{"formula": "SrCaBiSbO6", "sg": "R3", "xc": "DFT (LDA)", "⟨ε_∞⟩": 4.973, "n_∞ (orientational average)": 2.230, "extraordinary minus ordinary refractive index": -0.106}